Calculated properties

* CaMg₂AsP (space group P3m1), temperature: 300: DFT-r2SCAN c-axis κ_lat at 300 K from first-principles Boltzmann transport (r²SCAN) 4.70 W/(m K)
* AlB2-type VB₂ (space group P6/mmm): isotropic Eliashberg theory in r²SCAN superconducting transition temperature from isotropic Eliashberg theory 0.0 K
* Mg₆NbO₈ (space group Pmma), gap: G0W0, wavelength: 589, thickness: 500: an independent-particle absorption spectrum (r²SCAN, shifted to G0W0's gap) calculated absorption onset offset E_onset − E_g 0.29 eV, index of refraction at 589 nm 1.89, optical birefringence at 589 nm 0.272
* NaBiTeSe (space group R3m), temperature: 300, bands: hse06, carriers: holes, doping: 19: AMSET without the carriers' screening of phonons (r²SCAN's bands fitted to HSE06's, with spin-orbit coupling) AMSET thermopower at 300 K for 10¹⁹ cm⁻³ hole doping 438 μV K⁻¹, maximum p-type power factor at 300 K from AMSET 12.8 μW/(cm K²), maximum p-type power factor along the best axis at 300 K from AMSET 15.9 μW/(cm K²), ratio of the maximum p-type power factor along the best axis to the worst-axis power factor at the same carrier concentration (AMSET, 300 K) 2.4, p-type zT_max at 300 K for an assumed κ_lat 0.27
* Mg₂Be₄CO₄ (space group I4/mmm): DFT-r2SCAN formation energy from the elements -2.0 eV atom⁻¹
* LiAl₂NbN₄ (space group Pmn2₁): DFT-r2SCAN G-modulus 76 GPa, elastic modulus 194 GPa
* MgBe₂S₃ (space group Cc): r²SCAN+rVV10 density 2.29 g/cm3, energy relative to competing phases 74 meV/atom, energy of cohesion 4.45 eV atom⁻¹
* YMg₃N₃ (space group P6₃/mmc): DFT-r2SCAN net spin moment 0.0 μB per atom